First-principles data

Calculations on Co₂Tb₃Ge₃ (No. 63) with r²SCAN yield a ΔHf of -0.73 eV atom⁻¹.

Calculations on Sc4Hf3N8 (R-3m) with r²SCAN yield a ΔHf of -1.91 eV atom⁻¹.

With r²SCAN, we obtain for Cd₂Cu₃MnTi₄ (No. 99) a ΔHf of -0.10 eV atom⁻¹.

With r²SCAN, we obtain for Zn₂₃Pd₃ (No. 174) a ΔHf of -0.18 eV atom⁻¹.

With r²SCAN, we obtain for WHf₇Sc₈N₁₆ (No. 166) a ΔHf of -2.00 eV atom⁻¹.

Calculations on Ir₈Fe₄Li₃Si (No. 221) with r²SCAN yield a ΔHf of -0.28 eV atom⁻¹.

With r2SCAN+rVV10, we obtain for Lu₂SeS₂ (No. 152) a ΔHf of -2.23 eV atom⁻¹.

Calculations on GeNb₂Te₄ (No. 14) with r2SCAN+rVV10 yield a ΔHf of -0.55 eV atom⁻¹.

Calculations on AcPS (No. 62) with r2SCAN+rVV10 yield a ΔHf of -1.91 eV atom⁻¹.

Calculations on Hf₄Sc₃N₈ (No. 166) (ISPIN = 1) with r2SCAN+rVV10 yield a ΔHf of -2.03 eV atom⁻¹.

Calculations on V₃GaO₉ (No. 176) with r²SCAN yield a ΔHf of -2.39 eV atom⁻¹.

Calculations on OsCr₂₃O₇₂ (No. 6) with r2SCAN+rVV10 yield a ΔHf of -1.62 eV atom⁻¹.

With PBE0, we obtain for Ba₂Sc₂B₄O₁₁ (No. 2) a ΔHf of -3.05 eV atom⁻¹.

Experimentally, Al2TiO5 (Cmcm) has a formation enthalpy of -629.9 kcal/mol (298 K). With r²SCAN, we obtain for tialite (aluminum titanate) a ΔHf of -3.31 eV atom⁻¹.

With r²SCAN, we obtain for Cu₄MgP₂ (No. 166) a ΔHf of -0.21 eV atom⁻¹.

With r2SCAN+rVV10, we obtain for ordered YbTe₀.₈S₀.₂ (No. 166) a ΔHf of -1.94 eV atom⁻¹.